CdCoC2O6 (space group R-3), neutral O vacancy, 40-atom cell by HSE → calculated width of the largest electronic gap close to EF 3.846 eV, calculated HOMO-LUMO gap 3.846 eV, net spin magnetization integrated over the cell 12 Bohr magnetons, highest spin moment of any atom 2.727 Bohr magnetons
tetragonal Mn2CrSi (space group #123) by GGA-PBEsol → ΔEf -0.34 eV atom⁻¹
Co2AlGa3 (space group Pn-3m) by SCAN (remark: doubtful: it includes the strain energy of another functional's geometry) → ΔEf -0.17 eV atom⁻¹
tetragonal Au2CoSc3 (space group #123) by HISS → DOS within ~0.4 eV of EF 0.425 states/eV per atom, spin polarization P close to the Fermi level 3.17 %, highest spin moment of any atom 1.677 Bohr magnetons
tetragonal CoMoTi2 (space group #123) by rev-vdW-DF2 → DOS within ~0.4 eV of EF 0.943 states/eV per atom, spin polarization P close to the Fermi level -1.76 %, highest spin moment of any atom 0.390 Bohr magnetons
monoclinic Ga2PSb (010) (space group #12), 5.5-Å-thick slab by r²SCAN → work function φ 4.22 eV
PbHf2C MAX phase (11-20), 5.0-Å-thick slab by GGA-PBEsol → work function φ 3.52 eV
orthorhombic Ru4Fe2Ti3Si3 (space group #44) by r2SCAN+rVV10 → hole conductivity effective mass (directional harmonic mean) 0.280 mₑ, E_mix (ref. TiFe2Si and TiRu2Si, both Fm-3m) 33.14 meV atom⁻¹
orthorhombic Au6La5Ca (100) (space group #71), 7.9-Å-thick slab by HSE (remark: doubtful: it includes the strain energy of another functional's geometry) → E_surf 0.75 J m⁻²
trigonal Nb3TaHf2C6 (space group #164) by r²SCAN → DOS within ~0.4 eV of EF 0.294 states/eV per atom
AlB2-type ZrB2, point defect Ag_Zr, site fraction 1/8 by LDA → DOS within ~0.4 eV of EF 0.168 states/eV per atom
MgCd3Te4 (space group P-43m), Sb substituting for Te, 1 in 16 by BLYP (remark: doubtful: it includes the strain energy of another functional's geometry) → substitution energy E_sub 1.67 eV
1T-TiS2 (space group P-3m1), Si substituting for S, 1 in 18 by r2SCAN+rVV10 → substitution energy E_sub 3.77 eV
tetragonal Ga3InP2Sb2 (space group #115), point defect Si_Ga (next to 4 Sb), site fraction 1/12 by optB88-vdW → calculated HOMO-LUMO gap 0.000 eV
cubic Ir7Cr (space group #225), point defect Co_Cr, site fraction 1/4 by r²SCAN (remark: doubtful: the cells may be in different spin or electronic states, so their differences needn't come from the stated change) → substitution energy E_sub 1.10 eV
triclinic Sn2Pb2S3Te (space group #2) by HSE → calculated bandgap 0.33 eV
Sn3Se4, point defect Bi_Sn (site 1 of 2) in a sheet, site fraction 1/12 by HSE (remark: doubtful: the cells may differ in a second way, such as a distortion that only some of them made, so their differences needn't come from the stated change) → work function φ 5.20 eV
triclinic Pt2S3Te (space group #1) by BEEF-vdW → DOS within ~0.4 eV of EF 0.210 states/eV per atom
tetragonal AgTi3 (100) (space group #129), 7.2-Å-thick slab by GGA-PBEsol (remark: doubtful: the cells may differ in a second way, such as a distortion that only some of them made, so their differences needn't come from the stated change) → E_surf 1.95 J m⁻²
monoclinic Y3Ca3As2PS3 (space group #8) by HSE → vt (polycrystal) 3.489 km s⁻¹, elastic Debye temperature θD 398.7 K
tetragonal Pd12Mn3Sb (space group #123), point defect Mn_Pd^0 (site 5 of 5), supercell size: 32 atoms, reference: pure elements by GGA-PBEsol → E_form 0.51 eV
triclinic SnPt4Ge3Se4 (space group #1) by GGA-PBEsol → ΔEf -0.59 eV atom⁻¹
SrZnGa2Sn (space group Imm2), (100) surface, 4.5 Å film by GGA-PBEsol → E_surf 0.71 J m⁻²
orthorhombic At (space group #64), nanosheet, thickness of 3 layers by HSE12s → electron affinity (EA) 4.81 eV